First-principles data

At the SevenNet-0 (machine-learned potential) level, ordered Zr0.75Ti0.25O2 in I-42m shows a formation energy referenced to the P42/nmc phases of ZrO2 and TiO2 of -30.68 meV atom⁻¹.
At the MS2 level, ordered Zr0.25Ti0.75O2 in I-42m (remark: doubtful: it includes the strain energy of another functional's geometry) shows a formation energy referenced to the P42/nmc phases of ZrO2 and TiO2 of -3.983 meV atom⁻¹.
At the PET-MAD-S 1.6 (machine-learned potential) level, ordered Zr0.5Ti0.5O2 in I41/a (remark: doubtful: the cell and its end members may not have kept one structure) shows a formation energy referenced to the P42/nmc phases of ZrO2 and TiO2 of -62.42 meV atom⁻¹.